According to r²SCAN, interstitial H in Pd5Ge2 [C2/c] has a H–host binding energy for a single guest atom of -0.09 eV, a change in cell volume induced by one extra hydrogen atom of 3.2 Å³ and a change in total cell magnetisation on addition of one hydrogen atom of 0.00 μ_B.
According to r²SCAN, $\mathrm{H_{i}}$ in N$_{5}$Zr$_{4}$ [C2/m] (remark: in a cell of 18 atoms) has a H–host binding energy for a single guest atom of -0.53 eV and a change in cell volume induced by one extra hydrogen atom of 0.8 Å³.